intermetallic IrNi4 [I4/m, tetragonal] / DFT (LDA) / density of states within about 0.2 eV of the Fermi level 1.851 states/eV per atom
intermetallic Sc3Ir2Ga4, (001) surface slab, around 14 Å in thickness, indices relative to the ordered structure's axes, outermost Ga exchanged for Al / DFT-PBEsol / mean distance to the nearest neighbour 2.613 Å / height between the outermost atoms 12.33 Å / distance from a replaced site to the nearest atom of the rest of the film 2.493 Å
RbFeO6I [P312, trigonal], neutral interstitial Ar, 27-atom host supercell / LAK / calculated widest gap near the Fermi level 1.103 eV / calculated gap between filled and empty levels 1.103 eV
K2Sc2Bi2Se [I4/mmm], neutral Se vacancy, 35-atom cell, from the pure elements / DFT-PBEsol / formation energy 3.3 eV